Simulation summary

r2SCAN meta-GGA gives ZrCo4Ni [F-43m] a principal EFG component Vzz at the Zr site of 0.00 ×10²¹ V/m², a principal EFG component Vzz at the Co site of -4.21 ×10²¹ V/m², a Co-site field-gradient asymmetry parameter of 0.00, an absolute value of eQV_zz/h at the cobalt nucleus of 42.7 MHz, a highest nuclear quadrupole resonance frequency of cobalt of 9.15 MHz and a principal EFG component Vzz at the Ni site of 0.00 ×10²¹ V/m².
r2SCAN meta-GGA predicts that SrMgBe2F8 [No. 12] has a principal EFG component Vzz at the Sr site of -7.87 ×10²¹ V/m², a Sr-site field-gradient asymmetry parameter of 0.39, an absolute value of eQV_zz/h at the strontium nucleus of 58.1 MHz, a highest nuclear quadrupole resonance frequency of strontium of 9.55 MHz, a principal EFG component Vzz at the Mg site of -1.71 ×10²¹ V/m² and a Mg-site field-gradient asymmetry parameter of 0.36.
r2SCAN meta-GGA predicts that La6Pt3C [No. 14] has a principal EFG component Vzz at the C site of -0.70 ×10²¹ V/m² and a C-site field-gradient asymmetry parameter of 0.71.
r2SCAN+rVV10 gives K2PbZn2S4 [No. 12] a principal EFG component Vzz at the Zn site of -4.34 ×10²¹ V/m², a Zn-site field-gradient asymmetry parameter of 0.46, an absolute value of eQV_zz/h at the zinc nucleus of 12.8 MHz and a highest nuclear quadrupole resonance frequency of zinc of 3.70 MHz.
r2SCAN+rVV10 predicts that FrK4Cl5 [No. 71] has a principal EFG component Vzz at the Fr site of 18.7 ×10²¹ V/m² and a Fr-site field-gradient asymmetry parameter of 0.43.
r2SCAN+rVV10 predicts that BiTeAt [P3m1] has a principal EFG component Vzz at the Bi site of 3.77 ×10²¹ V/m², a Bi-site field-gradient asymmetry parameter of 0.00, an absolute value of eQV_zz/h at the bismuth nucleus of 38.5 MHz, a highest nuclear quadrupole resonance frequency of bismuth of 6.42 MHz, a principal EFG component Vzz at the Te site of -6.73 ×10²¹ V/m² and a Te-site field-gradient asymmetry parameter of 0.00.
r2SCAN meta-GGA predicts that Ti2AlN [No. 194] has a principal EFG component Vzz at the Ti site of 1.20 ×10²¹ V/m², a Ti-site field-gradient asymmetry parameter of 0.00, an absolute value of eQV_zz/h at the titanium nucleus of 7.15 MHz, a highest nuclear quadrupole resonance frequency of titanium of 1.53 MHz, a principal EFG component Vzz at the Al site of -4.05 ×10²¹ V/m² and an Al-site field-gradient asymmetry parameter of 0.00.
r2SCAN meta-GGA predicts that Ca2RhAu [No. 123] has a principal EFG component Vzz at the Ca site of -0.17 ×10²¹ V/m², a Ca-site field-gradient asymmetry parameter of 0.00, an absolute value of eQV_zz/h at the calcium nucleus of 0.168 MHz, a highest nuclear quadrupole resonance frequency of calcium of 0.036 MHz, a principal EFG component Vzz at the Rh site of 4.44 ×10²¹ V/m² and a Rh-site field-gradient asymmetry parameter of 0.00.
r2SCAN meta-GGA gives ordered Sc2Mg0.5Zn0.5Ir [No. 166] a principal EFG component Vzz at the Mg site of -0.25 ×10²¹ V/m², a Mg-site field-gradient asymmetry parameter of 0.00, an absolute value of eQV_zz/h at the magnesium nucleus of 1.18 MHz, a highest nuclear quadrupole resonance frequency of magnesium of 0.355 MHz, a principal EFG component Vzz at the Zn site of 0.54 ×10²¹ V/m² and a Zn-site field-gradient asymmetry parameter of 0.00.
r2SCAN+rVV10 gives MgGaAlTe2Se2 [No. 1] a principal EFG component Vzz at the Mg site of 0.53 ×10²¹ V/m², a Mg-site field-gradient asymmetry parameter of 0.48, an absolute value of eQV_zz/h at the magnesium nucleus of 2.57 MHz, a highest nuclear quadrupole resonance frequency of magnesium of 0.741 MHz, a principal EFG component Vzz at the Ga site of -0.78 ×10²¹ V/m² and a Ga-site field-gradient asymmetry parameter of 0.49.
r2SCAN meta-GGA gives SrAgIn [No. 62] a principal EFG component Vzz at the In site of -7.68 ×10²¹ V/m², an In-site field-gradient asymmetry parameter of 0.69, an absolute value of eQV_zz/h at the indium nucleus of 143 MHz and a highest nuclear quadrupole resonance frequency of indium of 22.9 MHz.
r2SCAN meta-GGA predicts that BaCm2O4 [No. 62] has a principal EFG component Vzz at the Ba site of -6.55 ×10²¹ V/m², a Ba-site field-gradient asymmetry parameter of 0.39, an absolute value of eQV_zz/h at the barium nucleus of 37.4 MHz and a highest nuclear quadrupole resonance frequency of barium of 19.2 MHz.